An In atom (bonded to 5 O at 2.07 to 2.27 Å) in amorphous multicomponent oxide with In, Ga and Zn cations in a mole ratio of 4:1:1 (no defects, quench #1) was studied in HSE06 on r²SCAN geometries (remark: such values missed their lab check, which had only other elements; a learned potential made the glass), where its ¹¹⁵In NQCC (C_Q) equals 241 MHz.
An In atom (bonded to 6 O; 3.66 Å from the defect) at an O vacancy holding one H (charge -1; as H on metal; the missing O was bonded to 3 In and 1 Ga; nearest metals Ga at 1.9 Å, In at 2.6 Å, In at 2.7 Å, In at 3.1 Å and Ga at 3.2 Å) in a-InGaZnO4 at a low density of 5.53 g/cm³ was studied in LAK on r²SCAN geometries (remark: such values missed their lab check, which had only other elements; a learned potential made the glass; metals trap two of the electrons, and in HSE06 such forms are almost never as stable as charge +1; includes a lasting rearrangement of the glass), where its ¹¹⁵In NQCC (C_Q) equals 244 MHz.
An In atom (bonded to 6 O at 2.07 to 2.60 Å) in amorphous multicomponent oxide with In, Ga and Zn cations in a mole ratio of 2:2:1 (no defects, quench #3) was studied in LAK on r²SCAN geometries (remark: such values missed their lab check, which had only other elements; a learned potential made the glass), where its ¹¹⁵In NQCC (C_Q) equals -162 MHz.
Within HSE06 on r²SCAN geometries, an In atom (bonded to 5 O and 1 H; to 5 O without the defect; 2.10 Å from the defect) at interstitial H (charge -1; as H on metal; nearest metals Zn at 1.6 Å, In at 2.1 Å, Zn at 2.6 Å, Zn at 2.7 Å and Zn at 3.1 Å) in amorphous In-Ga-Zn oxide (In:Ga:Zn = 3:1:2) (remark: such values missed their lab check, which had only other elements; a learned potential made the glass; usually not the lowest form at this charge) is found to have a ¹¹⁵In NQCC (C_Q) of -121 MHz.
An In atom (bonded to 5 O; 2.52 Å from the defect) at interstitial H (charge -1; as a hydroxyl; nearest metals In at 2.3 Å, Zn at 2.3 Å, In at 2.4 Å, In at 2.5 Å and In at 2.9 Å) in amorphous In-Zn oxide (In:Zn = 2:1) was studied in LAK on r²SCAN geometries (remark: such values missed their lab check, which had only other elements; a learned potential made the glass; it may ionize in a larger cell; metals trap two of the electrons, and in HSE06 such forms are almost never as stable as charge +1; includes a lasting rearrangement of the glass), where its ¹¹⁵In NQCC (C_Q) equals -198 MHz.
An In atom (bonded to 6 O at 2.16 to 2.31 Å) in amorphous In-Ga oxide (In:Ga = 2:1) (defect-free, quenched sample 1) was studied in HSE06 on r²SCAN geometries (remark: such values missed their lab check, which had only other elements; a learned potential made the glass), where its ¹¹⁵In NQCC (C_Q) equals -97 MHz.
An In atom (with a share of the trapped electrons; neighbours O at 2.11, 2.23, 2.27 and 2.43 Å; nearest metal In at 2.82 Å; 4.17 Å from the defect) at interstitial H (charge -1; as a hydroxyl; nearest metals In at 2.4 Å, In at 2.6 Å, In at 2.6 Å, Ga at 2.7 Å and In at 3.0 Å) in amorphous multicomponent oxide with In, Ga and Zn cations in a mole ratio of 5:1:3 was studied in r²SCAN (remark: such values missed their lab check, which had only other elements; a learned potential made the glass; the structure isn't a minimum in HSE06; it may ionize in a larger cell; metals trap two of the electrons, and in HSE06 such forms are almost never as stable as charge +1), where its ¹¹⁵In NQCC (C_Q) equals -298 MHz and its ηQ equals 0.19.
An In atom (bonded to 5 O; to 6 O without the defect; 2.90 Å from the defect) at interstitial H (charge -1; as H on metal; nearest metals In at 1.8 Å, In at 2.1 Å, In at 2.9 Å, In at 2.9 Å and In at 3.2 Å) in amorphous multicomponent oxide with In, Ga and Zn cations in a mole ratio of 10:1:1 was studied in HSE06 on r²SCAN geometries (remark: such values missed their lab check, which had only other elements; a learned potential made the glass; usually not the lowest form at this charge), where its ¹¹⁵In NQCC (C_Q) equals -314 MHz.
Within r²SCAN, an In atom (bonded to 5 O and 1 H; to 5 O without the defect; 1.84 Å from the defect) at an O vacancy holding one H (charge +1; as H on metal; the missing O was bonded to 1 In and 2 Ga; nearest metals Ga at 1.8 Å, In at 1.9 Å, Ga at 2.2 Å, Ga at 3.6 Å and Ga at 3.7 Å) in amorphous multicomponent oxide with In, Ga and Zn cations in a mole ratio of 1:2:1 (remark: such values missed their lab check, which had only other elements; a learned potential made the glass; includes a lasting rearrangement of the glass) is found to have a ¹¹⁵In NQCC (C_Q) of -208 MHz and a ηQ of 0.24.
An In atom (bonded to 5 O; to 6 O without the defect; 3.88 Å from the defect) at an O vacancy holding one H (charge +1; as H on metal; the missing O was bonded to 1 In, 1 Ga and 1 Zn; nearest metals Ga at 2.0 Å, Zn at 2.0 Å, In at 2.2 Å, In at 3.2 Å and In at 3.3 Å) in amorphous multicomponent oxide with In, Ga and Zn cations in a mole ratio of 4:2:3 was studied in r²SCAN (remark: such values missed their lab check, which had only other elements; a learned potential made the glass; includes a lasting rearrangement of the glass), where its ¹¹⁵In NQCC (C_Q) equals 113 MHz and its ηQ equals 0.41.
An In atom (bonded to 5 O; 3.04 Å from the defect) at interstitial H (charge +1; as a hydroxyl; nearest metals Zn at 2.3 Å, Zn at 2.4 Å, Zn at 2.5 Å, Zn at 2.6 Å and Zn at 2.7 Å) in amorphous In-Zn oxide (In:Zn = 1:3) was studied in HSE06 on r²SCAN geometries (remark: such values missed their lab check, which had only other elements; a learned potential made the glass), where its ¹¹⁵In NQCC (C_Q) equals 109 MHz.
Within HSE06 on r²SCAN geometries, an In atom (bonded to 5 O; to 6 O without the defect; 2.62 Å from the defect) at an O vacancy (charge +2; the missing O was bonded to 3 In and 1 Zn; nearest metals In at 2.4 Å, Zn at 2.5 Å, In at 2.6 Å, In at 2.6 Å and In at 3.4 Å) in amorphous In-Ga-Zn oxide (In:Ga:Zn = 2:1:1) (remark: such values missed their lab check, which had only other elements; a learned potential made the glass) is found to have a ¹¹⁵In NQCC (C_Q) of 270 MHz.
Within r²SCAN, an In atom (bonded to 4 O and 1 H; to 5 O without the defect; 2.07 Å from the defect) at an O vacancy holding one H (charge +1; as H on metal; the missing O was bonded to 1 In, 1 Ga and 1 Zn; nearest metals Zn at 1.8 Å, In at 2.2 Å, Ga at 2.7 Å, Zn at 3.3 Å and Zn at 3.7 Å) in amorphous multicomponent oxide with In, Ga and Zn cations in a mole ratio of 1:3:2 (remark: such values missed their lab check, which had only other elements; a learned potential made the glass; the sign means little, as η is near 1) is found to have a ¹¹⁵In NQCC (C_Q) of -272 MHz and a ηQ of 0.99.
An In atom (bonded to 6 O; 3.82 Å from the defect) at interstitial H (charge -1; as H on metal; nearest metals Zn at 1.8 Å, In at 1.8 Å, Zn at 3.0 Å, Ga at 3.0 Å and In at 3.0 Å) in amorphous In-Ga-Zn oxide (In:Ga:Zn = 2:1:2) was studied in r²SCAN (remark: such values missed their lab check, which had only other elements; a learned potential made the glass; usually not the lowest form at this charge; includes a lasting rearrangement of the glass), where its ¹¹⁵In NQCC (C_Q) equals 185 MHz and its ηQ equals 0.70.
An In atom (neighbours O at 2.04, 2.10, 2.13 and 2.25 Å; nearest metal In at 3.13 Å; 3.85 Å from the defect) at an O vacancy (charge +2; the missing O was bonded to 4 In; nearest metals In at 2.1 Å, In at 2.2 Å, In at 2.3 Å, In at 2.7 Å and In at 3.5 Å) in amorphous In2O3 was studied in HSE06 on r²SCAN geometries (remark: such values missed their lab check, which had only other elements; a learned potential made the glass; the structure isn't a minimum in HSE06; includes a lasting rearrangement of the glass), where its ¹¹⁵In NQCC (C_Q) equals -388 MHz and its ηQ equals 0.76.
Within r²SCAN, an In atom (bonded to 6 O; 2.64 Å from the defect) at interstitial H (charge +1; as a hydroxyl; nearest metals Ga at 2.6 Å, In at 2.6 Å, Ga at 2.7 Å, In at 2.8 Å and In at 3.0 Å) in amorphous multicomponent oxide with In, Ga and Zn cations in a mole ratio of 2:3:1 (remark: such values missed their lab check, which had only other elements; a learned potential made the glass) is found to have a ¹¹⁵In NQCC (C_Q) of 191 MHz and a ηQ of 0.65.